NiAl<sub>2</sub>(P<sub>2</sub>S<sub>6</sub>)S<sub>2</sub> [C2/m, No. 12] by r2SCAN+rVV10 -> formation energy -0.68 eV per atom
Co<sub>4</sub>Pd<sub>4</sub>SnGe<sub>3</sub> [Amm2, No. 38] by r²SCAN -> formation energy -0.16 eV per atom
BiSbCl<sub>8</sub> [P-1, No. 2] by rev-vdW-DF2 -> formation energy -0.91 eV per atom
HgB<sub>3</sub>H<sub>2</sub> [Fmmm, No. 69] by r2SCAN+rVV10 -> formation energy 0.03 eV per atom